{"compound": "gas-phase reaction SiH3Br → SiH2 + HBr", "method": "transition-state theory on ωB97M(2)//PBE0-D3(BJ)", "remark": "not checked against measurements; the saddle lies below the separated products", "log10(k∞/s⁻¹) at 200 °C": -18.3, "log10(k∞/s⁻¹) at 300 °C": -12.5, "log10(k∞/s⁻¹) at 400 °C": -8.4}
{"compound": "ordered Hf0.5Zr0.5O2", "space_group": "Pc, no. 7", "system": "Ga-for-Hf substitution, spin magnetic moments of 0 and 1 μB in charge states -1 and -2, respectively", "method": "r2SCAN", "remark": "one charge is never the lowest (negative U); one charge would lose its carrier to a band; the host also self-traps holes; such energies were too low in their lab check", "photon energy of vertical emission on hole capture at charge -2, if radiative [eV]": 3.47}